Computed values

We ran r2SCAN + Boltzmann transport with electron-phonon scattering on InRuSc2 (space group No. 123) (remark: this method missed its lab check on Hall coefficients for a constant mean free path) and found that its ordinary RH (B ∥ a, B → 0, 295 K) is 2.91 ×10⁻¹⁰ m³/C, its ordinary Hall coefficient R0 in the low-field limit (T = 295 K, H ∥ c, negative for electrons) is 9.23 ×10⁻¹⁰ m³/C, its ordinary Hall effect (OHE) coefficient averaged over orientations at 295 K (weak field, negative for electrons) is 5.01 ×10⁻¹⁰ m³/C and its phonon-limited μH at 295 K (from directional averages) is 37 cm² V⁻¹ s⁻¹. We ran optB86b-vdW on r2SCAN geometries on an interstitial Al atom (Al_i) in nickel monosilicide (space group No. 62) (remark: not checked against measurements; it pushes an atom of Ni off its site) and found that its solution energy of Al relative to bulk Al is 2.14 eV. When an O atom (of a hydroxyl; neighbours Ga at 1.93 Å (which has 3 O), In at 2.62 Å (6 O); H at 0.992 Å; 0.99 Å from the defect) at interstitial H (charge -1; as a hydroxyl; nearest metals Ga at 2.2 Å, Zn at 2.3 Å, Ga at 2.7 Å, Ga at 2.7 Å and In at 3.0 Å) in amorphous InGaZnO4 is calculated with LAK on r2SCAN geometries (remark: such values missed their lab check; a learned potential made the glass; metals trap two of the electrons, and in HSE06 such forms are almost never as stable as charge +1), the ¹⁷O quadrupolar coupling constant C_Q is 5.58 MHz and the EFG tensor asymmetry is 0.69. When Au2La (space group No. 191) (after r2SCAN structural relaxation) is calculated with r2SCAN + spin-orbit coupling + Boltzmann transport with a constant relaxation time (remark: the same calculation in r2SCAN missed its lab check on Hall coefficients for a constant mean free path; the lattice has imaginary phonons at 295 K in one or more functionals), the ordinary RH (B ∥ a, B → 0, 295 K) is 2.72 ×10⁻¹⁰ m³/C, the ordinary Hall coefficient R0 in the low-field limit (T = 295 K, H ∥ c, negative for electrons) is 1.26 ×10⁻¹⁰ m³/C and the ordinary Hall effect (OHE) coefficient averaged over orientations at 295 K (weak field, negative for electrons) is 2.23 ×10⁻¹⁰ m³/C. We ran ωB97M-V//ωB97X-D3(BJ) on the gas-phase dissociation CuF(dmap)⁻ → Cu(dmap) + F⁻ (dmap: 1-dimethylamino-2-propoxo) (remark: not checked against measurements) and found that its ΔE_diss(0 K) is 2.97 eV. We ran PBEsol + Kubo-Greenwood on random substitution of nitrogen by oxygen in dimolybdenum nitride (space group No. 141) (mean over directions with stationary atoms, defect-to-lattice-site ratio 12.0:100, or 36% of the nitrogen positions) (remark: not checked against measurements; may be somewhat high, as the method gives the perfect crystal a resistivity too; the perfect host distorts too; even the perfect host changes shape in PBEsol, so it may not keep this structure; a cell changed shape, which a film might not allow) and found that its residual resistivity ρ0 is 38.3 μΩ-cm and its ratio of residual resistivity ρ0 to defect content is 3.2 μΩ cm per % of sites. When intact adsorbed HCl on (2×2) phase of fcc-site O on Ir(111) at 1/4 ML coverage (adsorbed at an areal density of 0.98/nm²) is calculated with r2SCAN on r2SCAN+rVV10 geometries (remark: at best metastable, as a reacted form is lower), the post-adsorption work function φ is 5.29 eV. When an isolated neutral Mg–Kr atom pair (lowest electronic state found, head-on collision, vs. center-of-mass energy) is calculated with scalar-relativistic CCSD(T) (remark: not checked against measurements), the minimum approach distance at an energy of 1000 eV is 0.4826 Å and the minimum approach distance at an energy of 3000 eV is 0.3154 Å. When scission of surface-bound Mo(CO)6 into surface-bound Mo(CO)5 and CO on Mo(321) is calculated with optB88-vdW//rev-vdW-DF2 (remark: the same calculation in rev-vdW-DF2 missed its lab check; no saddle, as the path falls straight to the products), the Ea along the proposed path (from the adsorbed reactant) is 0.32 eV and the apparent activation energy along the proposed path, relative to the reactant in the gas phase is -4.63 eV. When an O atom (bonded to 1 Ga and 3 Zn; 3.40 Å from the defect) at interstitial H (charge -1; as H on metal; nearest metals Zn at 1.6 Å, In at 2.0 Å, Zn at 3.0 Å, Ga at 3.1 Å and Zn at 3.2 Å) in non-crystalline In–Ga–Zn oxide with [In]:[Ga]:[Zn] = 5:1:6 is calculated with r2SCAN (remark: not checked against measurements; a learned potential made the glass; usually not the lowest form at this charge; without the cell's charged background, about 0.2 eV higher per unit of positive charge; with the core hole its sign may differ), the initial-state contribution to the O 1s binding energy shift from the average over O atoms in the defect-free film is 0.20 eV and the O 1s binding energy shift without final-state effects, relative to the same atom in the absence of the defect is -0.08 eV. When monoclinic ZrO2, space group P21/c, doped with aluminum (6.25% of cation sites) and containing 1.56% compensating oxygen vacancies (film constrained in plane to the (111) net of the polar phase, biaxially strained by +2%, own lowest-energy orientation, alloy modeled by one Zr30Al2O63 SQS) is calculated with PBEsol (remark: not checked against measurements), the mean strain-clamped static permittivity, electronic plus ionic is 22.6, the zero-frequency out-of-plane permittivity, strain-clamped, with long axis roughly 55° and twofold axis roughly 55° from the film normal and the normal in the obtuse monoclinic angle is 21.8, the mean electronic dielectric constant is 5.36, the smallest principal value of εr^S (static) is 18.7, the middle principal static relative permittivity at fixed strain is 23.1 and the largest principal static εr at constant strain is 26.0. When the attack of aqueous HO2⁻ on the Si model cluster Si(SiH3)(OH)2-SiH3 that splits the Si–Si bond while preserving the anion's O–O linkage (3 extra explicit H2O, [etchant] = 1 M, associative pathway) is calculated with DLPNO-CCSD(T)/CBS//B3LYP-D4 plus ωB97M-V/SMD solvation (remark: this method missed its lab check), the Gibbs energy of activation at 25 °C taken as the largest increase from the reactants or any preceding minimum is 32.9 kJ/mol and the log10 of the pseudo-first-order Eyring rate constant per bond in s⁻¹ at 25 °C and 1 mol/L etchant is 7.0.